Calculated properties

r2SCAN+SOC gives trigonal GdAl2Si2 (P-3m1) a magnetization M of 1.43 Bohr magnetons per atom.
DFT-PBEsol gives an Ag_Ni center in CsCl-type nickel monoaluminide (1/16 substitution) a density of electronic states g(E) within roughly 0.4 eV on either side of the Fermi level of 0.422 states/eV per atom.
DFT (LDA) predicts that a Cd_Mn center in orthorhombic MnAl6 (Cmcm) (1/6 substitution) (remark: doubtful: it includes the strain energy of another functional's geometry) has an energy of substitution of 3.09 eV.
EAM (force field) gives cubic Ti2Cu3NiAl2 (Pn-3m) a highest Γ-point phonon frequency of the simulation cell of 299.8 cm⁻¹ and an energy of mixing ΔE_mix (reference states: TiCu2Al and TiNi2Al, both in space group Fm-3m) of 0.864 meV per atom.